Calculated properties

At the r²SCAN level, AgCuF3 (space group I4/mmm) shows an electron mass (in the ab plane) of 1.6 m_e and an electron mass (along c) of 3.4 m_e.
At the r²SCAN level, orthorhombic Ca<sub>3</sub>Ag<sub>2</sub>Al<sub>9</sub> (space group No. 71) shows a mean Bader basin volume (Ca) of 14.0 Å³, a mean Bader basin volume (Ag) of 25.4 Å³ and a mean Bader basin volume (Al) of 20.8 Å³.
At the r²SCAN level, tetragonal CaRh<sub>4</sub>Si<sub>2</sub> (space group No. 136) shows a states at the Fermi level per eV per atom of its element (Ca 3d) of 0.19, a states at the Fermi level per eV per atom of its element (Rh 4d) of 1.03 and a states at the Fermi level per eV per atom of its element (Si 3p) of 0.28.
At the r²SCAN level, orthorhombic Ca<sub>3</sub>GaAl (space group No. 63) shows a mean Bader charge (Ca) of 1.21 e, a mean Bader charge (Ga) of -1.83 e and a mean Bader charge (Al) of -1.80 e.